Calculated properties

Within r²SCAN+D4, Cu<sub>2</sub>SiTe<sub>2</sub>S (space group Cm) is found to have an electronic DOS in a window of about ±0.4 eV centered on the Fermi energy of 0.253 states/eV per atom.
Within HSEsol, NbWMo<sub>2</sub>Si<sub>8</sub> (space group Pmmm) is found to have an electronic DOS in a window of about ±0.4 eV centered on the Fermi energy of 0.177 states/eV per atom.
ZrTiPSe<sub>2</sub> (space group P2/m) was studied in r²SCAN, where its electronic DOS in a window of about ±0.4 eV centered on the Fermi energy equals 0.372 states/eV per atom.
Within GGA-PBEsol, NbMo<sub>2</sub>Ru<sub>9</sub> (space group P-3m1) is found to have an electronic DOS in a window of about ±0.4 eV centered on the Fermi energy of 0.985 states/eV per atom, a polycrystalline shear modulus in the Voigt-Reuss-Hill approximation of 167.0 GPa, a polycrystalline Young's modulus (Hill) of 425.8 GPa, a maximum zone-centre vibrational frequency of the computational cell of 232.0 cm-1, a mixing energy relative to NbRu<sub>3</sub> and MoRu<sub>3</sub> in the Pm-3m structure of -2.917 meV/atom and a Voigt-Reuss-Hill Poisson ratio ν<sub>VRH</sub> of 0.275.
Within r²SCAN+SOC, MgCd<sub>2</sub>Ge<sub>3</sub>As<sub>6</sub> (space group C2) is found to have an electronic DOS in a window of about ±0.4 eV centered on the Fermi energy of 0.160 states/eV per atom.
Within LDA, Mn2OsC6As6 (space group P-31m) is found to have an electronic DOS in a window of about ±0.4 eV centered on the Fermi energy of 0.388 states/eV per atom, a degree of spin polarisation around E<sub>F</sub> of -29.95 % and a maximum spin magnetic moment on a single atom of 3.955 Bohr magnetons.
Within vdW-DF-cx+U, CaEuSn<sub>4</sub> (space group P2/m) is found to have an electronic DOS in a window of about ±0.4 eV centered on the Fermi energy of 0.166 states/eV per atom, a degree of spin polarisation around E<sub>F</sub> of 11.56 % and a maximum spin magnetic moment on a single atom of 6.759 Bohr magnetons.
Ca<sub>6</sub>AgAuIn<sub>4</sub> (space group I4/mmm) was studied in LDA, where its electronic DOS in a window of about ±0.4 eV centered on the Fermi energy equals 0.519 states/eV per atom.